According to HISS, the (010) facet of CoNi3Pd (space group Cm) (slab thickness = 7.6 Å) has a density of states within about 0.2 eV of the Fermi level of 0.236 states/eV per atom, a spin polarisation near the Fermi level of -8.49 % and a largest spin moment on one atom of 2.385 μB.
At the WC level, the (100) facet of Hf2In5 (space group P4/mbm) (slab thickness = 15.3 Å) shows a density of states within about 0.2 eV of the Fermi level of 0.738 states/eV per atom.
At the HSE06 level, the (100) facet of AgTiZr (space group P4/nmm) (slab thickness = 10.4 Å) shows a density of states within about 0.2 eV of the Fermi level of 0.746 states/eV per atom.
At the HSE06 level, AuPt5V4 (space group P4/mmm) shows a density of states within about 0.2 eV of the Fermi level of 0.468 states/eV per atom.
According to r2SCAN, the (0001) facet of Mn3N2 (manganese(II) nitride) (space group R-3c) (slab thickness = 6.8 Å) has a density of states within about 0.2 eV of the Fermi level of 0.489 states/eV per atom and a spin polarisation near the Fermi level of 36.24 %.
According to r²SCAN+rVV10, the (110) facet of Co3Fe3Ni (space group I4mm) (slab thickness = 6.9 Å) has a density of states within about 0.2 eV of the Fermi level of 0.783 states/eV per atom, a spin polarisation near the Fermi level of -63.33 % and a largest spin moment on one atom of 3.223 μB.
At the LDA level, the (11-20) facet of Co2Ni7 (space group P-31m) (slab thickness = 6.4 Å) shows a density of states within about 0.2 eV of the Fermi level of 1.456 states/eV per atom, a spin polarisation near the Fermi level of -76.67 % and a largest spin moment on one atom of 1.710 μB.
At the TM level, the (010) facet of CoGa2Mg (space group P2_1/c) (slab thickness = 3.6 Å) (remark: doubtful: the average over energy may be far from the value at the Fermi level itself, and can even change the other way) shows a density of states within about 0.2 eV of the Fermi level of 0.524 states/eV per atom.
At the r2SCAN level, YRuRhSn (space group F-43m) shows a density of states within about 0.2 eV of the Fermi level of 0.137 states/eV per atom.
According to PBEsol, the (110) facet of L10 FeNi (space group P4/mmm) (slab thickness = 7.0 Å) has a density of states within about 0.2 eV of the Fermi level of 1.076 states/eV per atom, a spin polarisation near the Fermi level of -66.28 % and a largest spin moment on one atom of 2.891 μB.
According to r²SCAN+rVV10, Ga4NiTi5 (space group P4/mmm) has a density of states within about 0.2 eV of the Fermi level of 0.737 states/eV per atom.
At the r2SCAN level, the (110) facet of AuBi2In6 (space group P2/m) (slab thickness = 7.6 Å) shows a density of states within about 0.2 eV of the Fermi level of 0.342 states/eV per atom.
At the r2SCAN level, the (001) facet of AuNiSn4 (space group P2_1/c) (slab thickness = 6.6 Å) shows a density of states within about 0.2 eV of the Fermi level of 0.530 states/eV per atom.
According to r²SCAN+SOC, the (311) surface of Ag (space group Fm-3m) (15.9 Å film) has a density of states within about 0.2 eV of the Fermi level of 0.271 states/eV per atom.
According to r²SCAN+SOC, the (010) surface of TaPt5 (space group Cmmm) (17.7 Å film) has a density of states within about 0.2 eV of the Fermi level of 0.653 states/eV per atom.
According to WC, a (110) slab of AlAuScZn (around 9 Å in thickness) has a density of states within about 0.2 eV of the Fermi level of 0.453 states/eV per atom.